Computed values

1. a-HfO<sub>2</sub> with an OH site density of 6.7 sites/nm², reaction [C4H4N]* + HfCl4 → Cl* + [C4H4N]HfCl3 at a full inhibitor layer of pyrrole (bound by pyrrole + OH* → C4H4N* + H2O; 3.3 per nm²), 1.19 nm² surface unit cell, gas-phase pressure of 10 Pa: transition-state theory on r2SCAN+rVV10 (remark: not checked against measurements; from a constrained structure, not a true saddle; in the adsorbed product the ligand only bridges to the surface; one patch of a glass that a learned potential made; other bonds change too; the products lie above the transition state; with estimated vibrations) log10(k<sub>rev</sub>/s⁻¹) at 250 °C 8.1
2. HfCl<sub>4</sub> on the fluorinated α-Al<sub>2</sub>O<sub>3</sub> (0001) face with 5.1 on-top F and 5.1 bridging F per square nanometre, intact molecule, surface coverage 0.73 nm^-2: r2SCAN+rVV10 surface deformation energy 1.56 eV, E<sub>def</sub>(adsorbate) 1.08 eV, interaction energy of the deformed adsorbate and surface -3.75 eV, nonlocal dispersion contribution to the adsorption energy -0.38 eV, ΔE<sub>ZPE</sub> on adsorption 0.03 eV, highest normal-mode wavenumber of the adsorbate in the harmonic approximation 431 cm-1
3. gaseous LuH2⁻, singlet, anion of: lutetium dihydride: ωB97X-D3(BJ) Lu–H distance (center to ligand) 2.007 Å, ∠H–Lu–H 102 °
4. the reaction Al(C2H5)Br2* → Al(C2H5)Br* + Br* on Al-terminated γ-TiAl(110): rev-vdW-DF2 (remark: this method missed its lab check; the top lies below the separated reactants or products) transition-state energy relative to the adsorbed reactant 0.08 eV, E<sub>TS</sub> − E(gas-phase reactant) -1.79 eV
5. H-terminated GaN(0001), reaction H* + H* → H2(g) (recombinative desorption) at two neighbouring top atoms (B-H and Ga-H), H coverage of 3/4 monolayer, surface supercell of 1.05 nm²: ωB97M-V//r2SCAN+rVV10 (remark: not checked against measurements) ΔE<sub>rxn</sub> (separated products) 1.81 eV, reaction energy to the adsorbed products, before desorption 1.67 eV, energy of desorption of the gaseous product 0.14 eV
6. the gas-phase insertion SiCl(CH3)3 + SiCl2 → CH3Si(CH3)2SiCl3: transition-state theory with Eckart tunneling on PBE0-D3(BJ)//ωB97X-D3(BJ) (remark: the same calculation in ωB97M-V missed its lab check on rates; may be far slower at low pressure) log10 k at 100 °C (high-pressure limit, k in cm³ molecule⁻¹ s⁻¹) -19.8, log10 k at 200 °C (high-pressure limit, k in cm³ molecule⁻¹ s⁻¹) -18.9, log10 k at 300 °C (high-pressure limit, k in cm³ molecule⁻¹ s⁻¹) -18.2, log10 k at 400 °C (high-pressure limit, k in cm³ molecule⁻¹ s⁻¹) -17.7
7. second activated complex formed as HBr splits the indium–nitrogen bond of In(OH)<sub>2</sub>(H<sub>2</sub>O)-NH<sub>2</sub> (a cluster mimicking InN) in aqueous solution, 3 further explicit waters, etchant at 1 mol/L, its parts already together, a path on which the metal first binds the new group; at this point: In-N breaks: ωB97M-V/SMD//B3LYP-D4 In(central)–N(leaving) Wiberg index 0.08, IAO charge on the central In atom 1.39 e, IAO-derived partial atomic charge on the N being displaced -0.84 e
8. Mo (Im-3m), shear plane (112), shear direction [-1-11], remaining stresses zero: r²SCAN interatomic distance of the Mo-Mo neighbours stretched most by the load at 0% strain in shear 3.151 Å, interatomic distance of the Mo-Mo neighbours stretched most by the load at 1.4% strain in shear 3.169 Å, interatomic distance of the Mo-Mo neighbours stretched most by the load at 3.5% strain in shear 3.197 Å, interatomic distance of the Mo-Mo neighbours stretched most by the load at 7% strain in shear 3.247 Å, interatomic distance of the Mo-Mo neighbours stretched most by the load at 10.5% strain in shear 3.301 Å, interatomic distance of the Mo-Mo neighbours stretched most by the load at 14% strain in shear 3.357 Å